Simulation summary

Crystal  System  Method  Remark  Smallest-magnitude principal component of A(²⁷Al) [MHz]  Intermediate-magnitude principal component of A(²⁷Al) [MHz]  Largest-magnitude principal value of the ²⁷Al hyperfine tensor [MHz]
α-alumina  complex of Ca replacing Al and interstitial H, charge +1, spin 1/2, about C1 symmetry, nucleus: Al with 6 O at 1.79 to 2.03 Å, 2.01 Å from the atom with the most spin  HSE  the isotropic part lacks core polarization  -12.1  -13.5  -14.5
2H-aluminum nitride  Pd replacing Al, charge +2, spin 1/2, about Cs symmetry, nucleus: Al with 4 N at 1.86 to 1.94 Å, 3.14 Å from the atom with the most spin, mean of 4 alike  HSE  the isotropic part lacks core polarization  -6.19  -6.99  -7.28